Calculated properties

crystal, symmetry, system, method, result
HfY2H7, "P-3m1, trigonal", -, r2SCAN, calculated density 6.40 g/cm³; E_hull (compound itself excluded from the hull) 39 meV atom⁻¹; cohesive energy (E_coh) 3.74 eV atom⁻¹; DOS at EF 0.15 per eV per atom
VSrO3F, "P-62c, hexagonal", -, r2SCAN, enthalpy of formation -3.2 eV atom⁻¹
NiGa3O3, Cm, -, r2SCAN, enthalpy of formation -1.5 eV atom⁻¹
IrNi2O5, "Pnna, orthorhombic", -, r²SCAN+U, largest atomic magnetic moment 1.44 μB; μ0M 0.20 T; magnitude of the spin polarization at the Fermi level 40 %
TaTiAlN4, "Imma, orthorhombic", -, r2SCAN, calculated Eg 0.4 eV
CdHgMn2, "P4/mmm, tetragonal", -, r2SCAN, net magnetization 0.0 μB/atom
RuNb2MgSe6, "Pmn21, orthorhombic", -, r²SCAN+rVV10, enthalpy of formation -0.9 eV atom⁻¹
FeScMoO4, Imma, -, r²SCAN+U, net magnetization 0.0 μB/atom
PaN2, "Fm-3m, cubic", -, r2SCAN, bulk modulus 220 GPa
MoMnBO4, "P21, monoclinic", -, HSE06, largest atomic magnetic moment 4.22 μB; μ0M 0.00 T; energy of the lowest non-ferromagnetic order relative to the ferromagnetic state -8 meV per magnetic atom
RuBiO4, "P2/c, monoclinic", -, r2SCAN, calculated Eg 0.5 eV
Au2BaS2, "I41/amd, tetragonal", -, r2SCAN, enthalpy of formation -1.1 eV atom⁻¹
Gd2NF3, Ibam, -, r2SCAN, atomic volume 15 Å^3/atom
InW4O12, Im-3m, no spin, r2SCAN, atomic volume 13 Å^3/atom
pyrochlore Ru2Hg2O7, -, -, r²SCAN+rVV10, E_hull (compound itself excluded from the hull) -65 meV atom⁻¹
Mg4CN4, "Pnma, orthorhombic", -, r2SCAN, atomic volume 11 Å^3/atom